a free-standing (101) film of 8 cation layers cut from non-polar orthorhombic (Pbcn) Hf0.5Zr0.5O2, indexed on a 4.9 × 5.7 × 5.2 Å cell, Hf and Zr in alternate planes, bare by r2SCAN+rVV10 (remark: this method missed its lab check; it may have no barrier to the lower form; only metastable) → Δd_7,8/d_bulk (cation layers counted from the higher-vacuum-level face) -33.3 %
nitrogen substituting for oxygen in amorphous InGaZnO4, at an O site with original bond lengths of 1.89 and 1.89 Å (Ga–O) and 2.20 Å (In–O) by DD-PBE0 (remark: a learned potential made the glass; not checked against measurements, and a related check on crystals missed; one site in one model) → reaction energy for filling the oxygen vacancy with ½N2 (charge state 0 → -1, Fermi level at the CBM, negative if favorable) -0.45 eV, reaction energy for filling the oxygen vacancy with ½N2 (charge state +2 → -1, Fermi level at the CBM, negative if favorable) -0.45 eV
amorphous SiO2 surface with 4.1 OH nm⁻², etch step (*O)2SiF(OH) + H2O(g) → (*O)SiF(OH)2 + *OH (H2O breaking the Si-O back bond), starting geometry around one Si atom: Si-F bond of 1.59 Å, Si-O bonds of 1.59, 1.61 and 1.63 Å, in a cell of 1.45 nm² by ωB97M-V//r2SCAN+rVV10 with a CCSD(T) cluster correction (remark: r2SCAN+rVV10 missed its lab check on barriers; one patch of a glass that a learned potential made; one site of one small amorphous model; the reference surface relaxed to a lower form; the surface is metastable, as it has a lower form) → intrinsic activation energy (relative to the adsorbed reactant) 1.57 eV, transition-state energy vs. reactants at infinite separation 0.83 eV, E_b,rev 0.91 eV
gaseous acetylacetone (enol) (Hacac), O atom (bonded to C; accepting an H bond from O), single molecule in vacuum by r2SCAN ΔSCF on r2SCAN+rVV10 geometries → O 1s core-electron binding energy (CEBE) relative to vacuum after calibration to a single measured line 537.21 eV, O 1s binding energy shift relative to O bonded to 2 H in gas-phase H2O -2.69 eV, initial-state contribution to the O 1s core-level shift relative to O bonded to 2 H in gas-phase H2O -0.41 eV, final-state effect on the O 1s core-electron binding energy shift from O bonded to 2 H in gaseous H2O -2.28 eV
the reaction Mo((CH3)3CN)2(N(CH3)2)2* → Mo((CH3)3CN)2(CH3NCH2)(N(CH3)2)* + H* on Mo(110) precovered with 1.1 (CH3)3CN per nm², 1.75 nm² cell by harmonic transition-state theory on RPBE//rev-vdW-DF2 (remark: an adsorbed state may be short-lived; may be too fast, as any rise to the separated fragments isn't counted; the reactant is unbound in this method, so this means little) → lg(k_fwd/s⁻¹) at 200 °C 10.4, lg(k_fwd/s⁻¹) at 300 °C 10.9, lg(k_fwd/s⁻¹) at 400 °C 11.2
polar o-Hf0.5Zr0.5O2 with 6.25% of the cations replaced by Ga and 1.56% of the O sites left vacant as compensation, (001)-oriented film at -2% epitaxial strain, biaxial, one Hf15Zr15Ga2O63 special quasirandom structure, uniform switching through the Pbcm phase, oxygen ions passing through the cation planes by r2SCAN+rVV10 (remark: not checked against measurements) → polarization reversal barrier 121.6 meV per formula unit, energy difference between the reversed and initial states at fixed dopant positions 9.5 meV per formula unit, P_sp (half the switching charge along c) 69.7 μC/cm2
isolated neutral He–Se atom pair, lowest electronic state found, head-on collision, vs. center-of-mass energy by scalar-relativistic LDA (remark: not checked against measurements) → classical turning point at 1 eV 1.681 Å, classical turning point at 3 eV 1.256 Å, classical turning point at 10 eV 1.015 Å, classical turning point at 30 eV 0.810 Å, classical turning point at 100 eV 0.589 Å, classical turning point at 300 eV 0.3935 Å
oxygen-vacancy–hydrogen complex near the interface of an amorphous Al2O3 film on amorphous InGa3Zn2O8, z = 2.6 Å into amorphous InGa3Zn2O8, with z = 0 at interface 1 by r2SCAN (remark: one site in one model; the passivant doesn't stay bonded at the defect; this method missed its lab check) → d(O-H), q = +3 0.973 Å, ν̃_harm(O-H), charge state +3 3595 cm^-1, anharmonic O–H stretching frequency, charge state +3 3381 cm^-1, harmonic O-D stretching-mode wavenumber in the +3 charge state 2618 cm^-1, ν_anh(O-D), charge +3 2504 cm^-1
single F atom adsorbed on clean orthorhombic NiSi(010) (Pnma axes, b shortest) by r2SCAN+rVV10 (remark: probably depends on the cell's size; the thin slab distorts; the surface is metastable, as it has a lower form) → nearest-neighbour distance to Si at the saddle point for the most facile hop 1.86 Å, transition-state height above the clean surface's topmost atom, for the lowest-barrier hop 1.19 Å, Bader charge at the transition state for the most favourable hop -0.91 e, absolute Hirshfeld spin moment of the adatom at the saddle point of the easiest hop 0.00 μ_B
amorphous Al2O3 with 7.2 OH per nm², reaction Mo(C6H6)2 → Mo(C6H6)* + C6H6 at a full inhibitor layer of bis(dimethylamino)dimethylsilane (bound by SiMe2(NMe2)2 + H* → SiC4H12N* + C2H7N; 1.8 per nm²), less one molecule per cell,, 1.11 nm² cell by optB88-vdW//r2SCAN+rVV10 (remark: not checked against measurements; a structure isn't fully relaxed; from a constrained structure, not a true saddle; one patch of a glass that a learned potential made; the slab has a lower form; the true top may be higher) → E_TS − E(separated reactants) -0.22 eV, transition-state destabilization by the inhibitor (positive if raised), inhibited minus uninhibited surface at their respective best sites -0.84 eV
gas-phase dissociative attachment (e + CH2=NH → H + H2CN⁻), parent molecule: methanimine by PBE0-D3(BJ)//ωB97X-D3(BJ) (remark: not checked against measurements) → thermochemical threshold at 0 K 3.17 eV
In-doped 3C-SiC (F-43m) with 3.7% of the C sites substituted (1.8×10²¹ cm⁻³), without spin-orbit coupling, periodic arrangement of neutral dopant atoms, undoped bulk r2SCAN cell dimensions by TASK on r2SCAN geometries (remark: not checked against measurements) → In share of the CB edge 5.7 %, difference in conduction band edge energy between spin channels (minority minus majority) 0.030 eV
bare Co(0001), Cl atom (bonded to 3 Co of the surface) of reacted MoO2Cl2 (split into ClMoO2 (on Co) and Cl (on Co)), coverage 1.19 per nm² by PBEsol ΔSCF on r2SCAN+rVV10 geometries (remark: its lab check passed, but had no case like this; other products may be lower) → Cl 2p3/2 binding energy (referenced to the Fermi level, calibrated to one measured line) 198.66 eV
reaction RhI⁺(g) → Rh⁺(g) + I(g) by ωB97M-V//ωB97X-D3(BJ) (remark: not checked against measurements; includes a large, rough spin-orbit shift; a ground state's spin is unsure; an atom's spin-orbit lowering may be too small) → dissociation energy (T = 0 K) 1.56 eV
the reaction CHCHCCH2O* → CHCHCCHO* + H* on Ru(10-15) by rev-vdW-DF2 (remark: not checked against measurements) → reaction energy relative to isolated adsorbed species, without coadsorbate interactions -0.42 eV
beta-trisilicon tetranitride (P63/m, hexagonal), H–P defect pair (H_i–P_Si), charge -2, C1 symmetry, local vibrational mode: the highest of 2, mainly a stretch of N-H by r2SCAN → harmonic frequency ω 3323 cm^-1, harmonic vibrational frequency of the deuterated defect (H → D) 2430 cm^-1, harmonic LVM frequency for ¹⁵N instead of ¹⁴N at one nitrogen located 1.02 Å from the defect hydrogen 3316 cm^-1
Si0.5Ge0.5(100)-p(2×2) (bare surface, buckled dimers), reaction PH3 → PH2* + H*, 1.22 nm² slab cell, gas phase at 10 Pa by transition-state theory on rev-vdW-DF2//r2SCAN+rVV10 (remark: this method missed its lab check on sticking probabilities; a lower path may exist; one random arrangement of the alloy) → Arrhenius parameter E_a for the rate constant from the adsorbed state at 250 °C 0.41 eV, lg(k/s⁻¹) for the reaction starting from the adsorbed state, 250 °C 8.6, log10 of the reverse rate constant in s⁻¹ at 250 °C 5.1, log10 of the site-normalized forward reaction rate in s⁻¹ at 250 °C, treating the reaction as irreversible 4.6
gaseous ZrCl2Br⁻, anion of: bromodichlorozirconium by ωB97M-V//ωB97X-D3(BJ) (remark: a ground state's spin is unsure; spin-contaminated) → multiplicity of the electronic ground state 1
the reaction Al(CH3)2Cl* + TiCl4* → Al(CH3)2Cl2* + TiCl3* on Al-terminated Al3Ti(110) by harmonic transition-state theory on r2SCAN+rVV10//rev-vdW-DF2 (remark: the same calculation in rev-vdW-DF2 missed its lab check on barriers; an adsorbate has partly split; close to its periodic image, so may depend on the cell's size) → lg(k_f/s⁻¹) at 200 °C, site-normalised, unit coverages -0.4, lg(k_f/s⁻¹) at 300 °C, site-normalised, unit coverages 1.8, lg(k_f/s⁻¹) at 400 °C, site-normalised, unit coverages 3.4
a-InGaZnO (In:Ga:Zn = 4:1:1), O atom (neighbours Zn at 1.97 Å (which has 4 O), Zn at 2.08 Å (5 O), In at 2.12 Å (5 O), In at 2.21 Å (6 O)), pristine, quenched model 4, 1 eV broadening, energies calibrated against the measured ZnO peak by r2SCAN with half a core hole (remark: such values missed their lab check; a learned potential made the glass) → X-ray absorption onset E_onset at the O K edge (0.25 Mb criterion) 531.84 eV, E_centroid (O K-edge XAS, 528–548 eV) 538.44 eV, O K-edge NEXAFS peak position (1st of 2) 534.4 eV, E_peak (O K-edge XAS, 2nd of 2 peaks) 538.8 eV
c-diindium trioxide, Mn atom occupying an In lattice site (Mn_In), charge +1, spin 3/2, on the In site with 6 O at a mean 2.18 Å, about S6 symmetry, nucleus: O with 4 In at 2.11 to 2.23 Å, 4.02 Å from the atom with the most spin, mean of 6 alike by HSE06 → ¹⁷O isotropic hyperfine coupling constant -0.38 MHz, ¹⁷O dipolar hyperfine coupling T (A∥ = a_iso + 2T) -0.23 MHz, ¹⁷O quadrupolar coupling constant C_Q 1.66 MHz, asymmetry parameter η 0.56, net spin within the atom's Voronoi cell 0.000 electrons
VSi2 (P6222), randomly placed V vacancies, 3.2 per 100 lattice sites, or 10% of the V sites by r2SCAN on PBEsol geometries → approximate percentage of the projected density of states at E_F on V atoms 90 %, approximate percentage of the projected density of states at E_F on Si atoms 10 %
hydroxylated m-HfO2(-111) slab with 2.3 singly coordinated and 2.3 bridge-bonded OH groups per nm² of surface, Hf atom (in Br3Hf; bonded to 3 Br, and to 3 O of the surface) of the adsorbed product of the step O-H* + HfBr4 → O-HfBr3* + HBr, 0.76 nm⁻² coverage by PBEsol ΔSCF on r2SCAN+rVV10 geometries (remark: not checked against measurements; the product may have lower forms; less sure for a transition metal in a compound) → Hf 4f7/2 binding energy shift relative to Hf bonded to 4 Br in gas-phase HfBr4 -2.06 eV
hydrolysis of the Si–N bond in the silicon nitride cluster model Si(NH2)2F-NHSiH3 by water in aqueous solution, 1 further explicit water, in pure water, an alternative to the lowest path found, associative path by ωB97M-V/SMD//B3LYP-D4 (remark: this method missed its lab check; ωB97M-V's Si-N barriers are far below those from measured etch rates) → largest free energy barrier at 25 °C measured from the reactants or any preceding minimum 75.1 kJ mol⁻¹